Computed values

Crystal & Space group & Theory & Formation energy from the elements [eV/atom] \\
\hline
Cd$_4$S$_2$SeTe & No. 160 & PBE & -0.6 \\